With BEEF-vdW, we obtain for Ga<sub>5</sub>ZnY in P4/mmm a density of states within about 0.4 eV of the Fermi energy of 0.350 states/eV per atom.